First-principles data

InGaAl2N4 (R3m, #160) by GGA-PBEsol => lowest zone-centre optic mode frequency (negative when imaginary) 83.92 1/cm, average lattice thermal conductivity at 300 K 63.87 W m⁻¹ K⁻¹, κ_L perpendicular to c at 300 K 82.69 W m⁻¹ K⁻¹, isotopically pure lattice thermal conductivity κ_pure at 300 K, averaged over x, y and z 65.68 W m⁻¹ K⁻¹